Computed values

formula, space group, theory, result
MgZnTe2, Pmn21, r2SCAN+rVV10, average on-site force constant of Mg 85 N/m; average on-site force constant of Zn 82 N/m; average on-site force constant of Te 108 N/m
KCuSe, P63/mmc, r2SCAN, average on-site force constant of K 34 N/m; average on-site force constant of Cu 68 N/m; average on-site force constant of Se 102 N/m
FeSeS, Pmn2_1, r2SCAN, average on-site force constant of Fe 263 N/m; average on-site force constant of Se 216 N/m; average on-site force constant of S 206 N/m
YLaO3, P2_1/m, r2SCAN, average on-site force constant of La 196 N/m; average on-site force constant of Y 295 N/m; average on-site force constant of O 148 N/m
Al2CTe, I-42d, r2SCAN, average on-site force constant of Al 182 N/m; average on-site force constant of C 259 N/m; average on-site force constant of Te 137 N/m
WO2, Fm-3m, r2SCAN+U, average on-site force constant of W 443 N/m; average on-site force constant of O 277 N/m
calcium-intercalated graphite (CaC6), -, r2SCAN, average on-site force constant of Ca 78 N/m; average on-site force constant of C 636 N/m
DyGa, Cmcm, r2SCAN, average on-site force constant of Dy 84 N/m; average on-site force constant of Ga 92 N/m
PdSnS, P213, r2SCAN, average on-site force constant of Pd 171 N/m; average on-site force constant of Sn 143 N/m; average on-site force constant of S 126 N/m
Na3B3O7H2, Pnma, r2SCAN, average on-site force constant of Na 60 N/m; average on-site force constant of H 253 N/m; average on-site force constant of B 612 N/m; average on-site force constant of O 407 N/m
FeZnMg30O32, P4/mmm, r2SCAN+U, average on-site force constant of Mg 191 N/m; average on-site force constant of Zn 153 N/m; average on-site force constant of Fe 203 N/m; average on-site force constant of O 197 N/m
MnNaRb2O4, P2_1/m, r2SCAN+U, average on-site force constant of Rb 39 N/m; average on-site force constant of Na 68 N/m; average on-site force constant of Mn 682 N/m; average on-site force constant of O 205 N/m
Hf, P6_3/mmc, r2SCAN, average on-site force constant of Hf 104 N/m
Gd3Sb5O12, I-43m, r2SCAN, average on-site force constant of Gd 216 N/m; average on-site force constant of Sb 309 N/m; average on-site force constant of O 179 N/m
Rh3AgCa2O8, R3m, r2SCAN, average on-site force constant of Ag 61 N/m; average on-site force constant of Ca 149 N/m; average on-site force constant of Rh 490 N/m; average on-site force constant of O 204 N/m
Ca3CoC3N3, P6_3/m, r2SCAN, average on-site force constant of Ca 95 N/m; average on-site force constant of Co 475 N/m; average on-site force constant of C 569 N/m; average on-site force constant of N 434 N/m
half-Heusler ZrNiGe, F-43m, r2SCAN, average on-site force constant of Zr 210 N/m; average on-site force constant of Ni 161 N/m; average on-site force constant of Ge 157 N/m
Au2Ca, Imma, r2SCAN, average on-site force constant of Ca 52 N/m; average on-site force constant of Au 88 N/m
Ti3La4O12, R-3, r2SCAN, average on-site force constant of La 175 N/m; average on-site force constant of Ti 357 N/m; average on-site force constant of O 173 N/m
BiInSe3, R3m, r2SCAN+rVV10, average on-site force constant of Bi 97 N/m; average on-site force constant of In 93 N/m; average on-site force constant of Se 85 N/m
Sm2ZrS5, Pnma, r2SCAN, average on-site force constant of Sm 123 N/m; average on-site force constant of Zr 187 N/m; average on-site force constant of S 121 N/m
VMg6CaO8, P4/mmm, r2SCAN+U, average on-site force constant of Ca 296 N/m; average on-site force constant of Mg 161 N/m; average on-site force constant of V 241 N/m; average on-site force constant of O 183 N/m
AlAuAg2F6, C2/m, r2SCAN, average on-site force constant of Ag 77 N/m; average on-site force constant of Au 204 N/m; average on-site force constant of Al 362 N/m; average on-site force constant of F 133 N/m
Co2NiF6, P4_2/mnm, r2SCAN+U, average on-site force constant of Ni 232 N/m; average on-site force constant of Co 212 N/m; average on-site force constant of F 122 N/m